Calculated properties

When the Al adatom on Al-terminated L12 Al3Sc(210) (ideal cut, lowest-energy termination) is calculated with r²SCAN (remark: not checked against measurements; this ideal face wouldn't be stable in equilibrium), the attempt frequency ν0 (Vineyard) along [001] is 3.4 THz and the magnitude of the imaginary frequency at the saddle point, along [001] is 1.7 THz.

We ran r2SCAN+rVV10 on a ferroelectric Pca2_1 Hf0.5Zr0.5O2(111) film sandwiched between Ru(0001) electrodes under short-circuit conditions (6 cation planes thick, ordered alloy, hcp Ru strained to fit the film, abrupt single-domain model, polarization counted from cubic fluorite, with 1/2 H added for each outermost cation at its top interface) (remark: not checked against measurements; such voltages were far off in lab checks, mostly with the wrong sign) and found that its built-in potential difference at zero D field (electron SBH, top minus bottom) is -0.02 V.

We ran optB88-vdW//rev-vdW-DF2 on the elementary step CH3CH(CH3)NC(CH3)N* + O* → CH3C(CH3)NC(CH3)N* + OH* on Cu(111) (remark: the same calculation in rev-vdW-DF2 missed its lab check) and found that its activation energy relative to the separately adsorbed reactants is 0.97 eV.

When the etch step *TaBr3 + *Br → TaBr4(g) (the Ta is an adatom, and takes Br from the terrace) on Ta(110) with a terrace Br density of 3.3 per nm² (1.23 nm² slab cell) is calculated with r2SCAN+rVV10 (remark: a structure isn't fully relaxed; its electronic state is in doubt; the saddle may be that of another motion), the net Bader charge on the reacting Br atom at the saddle point is -0.61 e.

When the 1st intermediate of Ge-Sn cleavage by aq. HF2⁻ (GeH2(OH)-SnH3, cluster model for GeSn) (3 further explicit waters, etchant at 1 mol/L, direct path with no adduct; at this point: with the bond broken and a new group on the center) is calculated with ωB97M-V/SMD//B3LYP-D4, the Wiberg bond order between the central Ge and the leaving Sn is 0.03, the intrinsic atomic orbital partial charge on the central germanium atom is 1.24 e, the leaving Sn atom charge (IAO) is -0.20 e and the Wiberg index of the Ge–F bond just formed is 0.59.

We ran DFT-LDA on perovskite SrHfO3 with 1 substitutional Mg_Hf and 1 V_O in 8 formula units (most stable configuration found, fully relaxed, P1 symmetry, pseudocubic a ≤ b ≤ c, clamped single-domain values at 0 K) (remark: the same calculation in r2SCAN+rVV10 missed its lab check) and found that its smallest principal component of the static permittivity tensor is 21.0, its second-largest principal static dielectric constant is 24.6 and its static relative permittivity εr (maximum principal value) is 27.8.

We ran PBE0-D3(BJ) on gaseous Ni(thd)2 (thd: 2,2,6,6-tetramethyl-3,5-heptanedionato) (remark: a ground state's spin is unsure) and found that its molecular dipole is 0.00 D, its highest occupied molecular orbital eigenvalue, ε_HOMO is -6.17 eV, its calculated ε_LUMO − ε_HOMO is 5.12 eV, its ZPE is 1488.5 kJ mol⁻¹, its standard entropy S° at 298 K is 798 J/(mol K) and its harmonic wavenumber of the strongest infrared band is 1626 1/cm.

When Pt substituting for Ru at the unstable stacking fault for 1/3[-12-10] slip on (10-10) in Ru (#194) is calculated with r²SCAN, the net atomic charge of Pt from Bader analysis, site nearest the fault plane is -0.56 e, the shortest interatomic distance from Pt at the site adjacent to the fault plane (closest site) is 2.59 angstrom, the Bader charge of Pt far from the fault is -0.57 e, the Pt nearest-neighbour distance far from the fault plane is 2.669 angstrom and the V_rel (far from the fault) is 1.6 Å3.

When a Xe atom (no bond to the surface) of reacted XeF2 (split into Xe (with no bond to the surface) and 2 × F (on Si)) on amorphous Si3N4 with 4.3 NH2 and 4.3 NH per nm² (coverage 0.86 per nm²) is calculated with PBEsol ΔSCF on r2SCAN+rVV10 geometries (remark: not checked against measurements; one small patch, and a learned potential made the glass; the surface is metastable, as it has a lower form; other products may be lower), the EB(Xe 3d5/2) − EB(Xe 3d5/2 of Xe bonded to 2 F in gas-phase XeF2) is -4.40 eV.

We ran harmonic transition-state theory on r2SCAN+rVV10//rev-vdW-DF2 on dissociation of adsorbed CHNH2 into CHNH* and H* on Si-terminated CoSi2(111) (remark: the same calculation in rev-vdW-DF2 missed its lab check on barriers) and found that its lg(k_fwd/s⁻¹) at 200 °C is 5.2, its lg(k_fwd/s⁻¹) at 300 °C is 6.8, its lg(k_fwd/s⁻¹) at 400 °C is 7.9 and its common logarithm of the rate constant of the back reaction in s⁻¹ per site, at 300 °C and unit coverages is 1.2.

When an O atom (bonded to 1 In and 2 Ga; 3.91 Å from the defect) at an O vacancy holding one H (charge -1; as H on metal; the missing O was bonded to 1 In and 2 Ga; nearest metals Ga at 1.8 Å, Ga at 1.8 Å, In at 2.1 Å, Ga at 3.6 Å and Ga at 3.6 Å) in In-Ga-Zn oxide (amorphous, 2:3:1 metal atomic ratio) is calculated with LAK on r2SCAN geometries (remark: such values missed their lab check; a learned potential made the glass; it may ionize in a larger cell; metals trap two of the electrons, and in HSE06 such forms are almost never as stable as charge +1), the C_Q(¹⁷O) is 5.87 MHz.

We ran RPBE on rescaled PBEsol geometries on a freestanding 0.42 nm thick membrane with (100) surface orientation, made of AlCo (#221) (thickness 3 atomic layers, two Al-terminated surfaces, T = 300 K, I ∥ [010]) (remark: not checked against measurements) and found that its Sharvin conductance per unit width with EF shifted by -0.2 eV is 4.77 G₀/nm, its Sharvin conductance per unit width with EF shifted by -0.1 eV is 5.03 G₀/nm, its Sharvin conductance per unit width with EF shifted by +0.1 eV is 6.19 G₀/nm and its Sharvin conductance per unit width with EF shifted by +0.2 eV is 6.70 G₀/nm.

When the Co(CO)2⁻ + I dissociation channel of electron attachment to an isolated CoI(CO)2 molecule is calculated with ωB97M-V//ωB97X-D3(BJ) (remark: not checked against measurements; a ground state's spin is unsure; spin-contaminated), the 0 K thermochemical threshold energy is 2.06 eV.

We ran r2SCAN-D4/SMD//B3LYP-D4 with no outer waters on the aqueous equilibrium [SnCl3]⁻ + Cl⁻ ⇌ [SnCl4]²⁻ (remark: the same calculation in ωB97M-V/SMD missed its lab check; the method's mean absolute error on like measurements is 8.8 log units) and found that its log10 K_assoc at T = 25 °C is -1.8.

When a Zn atom (bonded to 4 O at 1.85 to 2.05 Å) in a-InGaZnO4 (low density, 4.75 g/cc) (defect-free, melt-quenched sample 8) is calculated with r2SCAN with semicore states (remark: such values missed their lab check; a learned potential made the glass), the zinc-67 quadrupolar coupling C_Q is 31.5 MHz.

We ran HSE06 band edges on the r2SCAN+rVV10 line-up on (001)-oriented polar orthorhombic Hf0.5Zr0.5O2 (space group Pca2_1) between short-circuited molybdenum-terminated MoN(0001) electrodes (film thickness 8 cation planes, chemically ordered alloy, NiAs-structured MoN strained in-plane to match the film, atomically sharp interfaces, single-domain state, P measured from cubic fluorite) (remark: this method missed its lab check; the electrode is strained by up to 8.1%) and found that its φBn at the interface where P points from the electrode into the film is 1.78 eV, its φBn at the interface where P points from the film into the electrode is 2.52 eV, its hole Schottky barrier height with polarization pointing away from the interface is 4.00 eV and its hole injection barrier at the electrode to which the polarization points is 3.25 eV.

We ran HSE06 on r2SCAN+rVV10 geometries on Al substituting for Hf paired with an O vacancy at the 180° domain wall on (100) in polar orthorhombic (Pca2₁) HfO2 (with the tetragonal pattern reversed and the polar layers in register, charge +1, defect at (0, 0, 0) and (-0.25, -0.25, 0.25) of the non-polar parent's cell, 3-fold O site, one defect per 51 Å² of wall) (remark: not checked against measurements; the wall slides freely from some places; uncorrected for its images' field, which can attract the wall) and found that its defect-to-DW binding energy (positive means attraction) is 0.685 eV.

When the post-abstraction complex for GaF3 + SiH3 → GaF2 + SiH3F (gas phase) (doublet spin state) is calculated with PBE0-D3(BJ)//ωB97X-D3(BJ) (remark: not checked against measurements), the 298 K enthalpy referenced to the isolated reactants is -143.3 kJ mol⁻¹.

We ran RPA@PBEsol//r2SCAN+rVV10 on the reaction HCl(g) → HCl(surface, split or whole) on initially clean AlN(10-10) with 3.2 adsorbed HCl molecules per nm² (0.93 nm² slab cell) (remark: not checked against measurements) and found that its avg. reaction energy, zero to current coverage is -3.35 eV.

We ran r2SCAN+rVV10//rev-vdW-DF2 on the surface reaction Mo((CH3)3CN)(ads) → Mo(ads) + (CH3)3CN(ads) on Mo3Si(110) (Si termination) (remark: the same calculation in rev-vdW-DF2 missed its lab check) and found that its forward activation barrier from the adsorbed reactant is 1.28 eV.

We ran HSE06 ΔSCF on r2SCAN+rVV10 geometries on a C atom (in C2F3O2; bonded to 2 O and C) of the adsorbed product of the step OH* + CF3COOH → O2CCF3* + H2O on OH-terminated m-ZrO2(-111) (4.5 bridging OH nm⁻²) (surface coverage 0.75 nm⁻²) (remark: its lab check passed, but had no case like this; the product may have lower forms; less sure, as electrons probably drifted into a level that the hole pulls down) and found that its C 1s BE (vs. E_vac of the adsorbate-free surface, one-point calibration to experiment) is 294.17 eV.

We ran ωB97X-D3(BJ) on the Sn(CH3)Cl···Al(CH3)2Cl product complex formed by gas-phase ligand exchange between SnCl2 and Al(CH3)3 (multiplicity: singlet) and found that its entropy difference ΔS vs. free reactants (298 K, 1 bar) is -173.7 J/(mol K), its bond length d_Cl–Al of the additional bond between the two reacting species is 2.29 angstrom, its Mayer bond index of the additional Cl–Al bond joining the two reactants is 0.64 and its overall charge on the first reactant's atoms by Hirshfeld (stockholder) partitioning is 0.10 e.

We ran rev-vdW-DF2 on CH3NHC adsorbed on Ni(111) and found that its nearest-neighbour C_ads–Ni_surf distance is 1.84 angstrom, its longest carbon-nitrogen bond length in the adsorbate is 1.46 angstrom, its d(N–H) in the adsorbate is 1.02 angstrom and its d(C–H) in the adsorbate is 1.10 angstrom.

We ran scalar-relativistic MP2 on an isolated system of one neutral iron atom and one neutral tellurium atom (lowest-energy state found, with respect to the isolated atoms) (remark: not checked against measurements) and found that its V(r = 1.5 Å) is 15.94 eV, its V(r = 1.6 Å) is 9.834 eV, its V(r = 1.8 Å) is 2.312 eV, its V(r = 2 Å) is -0.752 eV and its V(r = 2.2 Å) is -1.709 eV.